compound, symmetry, functional, result
Ba(SH)2, Pnma, r²SCAN, "b-axis hole mass m_h,b 2.5 m₀; hole effective mass along the c axis 3.8 m₀; effective mass of holes in the a direction 4.2 m₀"
Lu2CI2, #164, r2SCAN+rVV10, convex hull distance ΔE_hull 0.0 meV per atom; atomization energy per atom 5.13 eV/atom; mass density 8.11 g/cm3; energy of formation including the spin-orbit interaction -1.159 eV/atom